Simulation summary

Task: estimate the DFT-LDA result for Sn2Mg2SiGeO10 (Cm, No. 8) (remark: doubtful: it includes the strain energy of another functional's geometry).
Answer: ΔH_mix relative to MgSnGeO5 (Amm2) and MgSnSiO5 (Amm2) 1.184 meV/atom